{"formula": "Ca2Sc2O5(101) surface", "sg": "Pnma, orthorhombic", "xc": "r²SCAN+rVV10", "specific surface energy [J m-2]": 1.51}
{"formula": "Li2HgZnGa2S6", "sg": "C2", "case": "(101) surface", "xc": "DFT-r2SCAN", "specific surface energy [J m-2]": 0.51}
{"formula": "BaCe2Ir5(0001) surface", "sg": "R-3m, rhombohedral", "case": "different surface termination", "xc": "DFT-r2SCAN", "specific surface energy [J m-2]": 0.15}
{"formula": "KMo3Se3(31-40) surface", "sg": "P6_3/m, hexagonal", "xc": "r²SCAN+rVV10", "specific surface energy [J m-2]": 0.37}
{"formula": "kagome Fe3Sn2(02-21) surface", "sg": "R-3m, rhombohedral", "xc": "DFT-r2SCAN", "remark": "perhaps lowered by a distortion", "specific surface energy [J m-2]": 1.15}
{"formula": "V48Ga15BC15N", "sg": "P1", "case": "(001) surface", "xc": "DFT-r2SCAN", "specific surface energy [J m-2]": 2.56}
{"formula": "K2HfTe3(110) surface", "sg": "C2/m, monoclinic", "xc": "r²SCAN+rVV10", "specific surface energy [J m-2]": 0.38}
{"formula": "Zr2Co2Ga3Al7(100) surface", "sg": "Cmm2, orthorhombic", "case": "spin-unpolarized", "xc": "DFT-r2SCAN", "specific surface energy [J m-2]": 1.63}
{"formula": "HfSnO4", "sg": "Pmmm", "case": "(100) surface", "xc": "DFT-r2SCAN", "specific surface energy [J m-2]": 1.36}
{"formula": "Mg13InTe7Se7(10-14) surface", "sg": "R3, rhombohedral", "xc": "DFT-r2SCAN", "remark": "may be polar", "specific surface energy [J m-2]": 0.55}
{"formula": "Ir4Si3As2Te3(001) surface", "sg": "C2, monoclinic", "xc": "r²SCAN+rVV10", "specific surface energy [J m-2]": 1.56}
{"formula": "V2W2IrPt3(001) surface", "sg": "I-4m2, tetragonal", "xc": "DFT-r2SCAN", "specific surface energy [J m-2]": 2.78}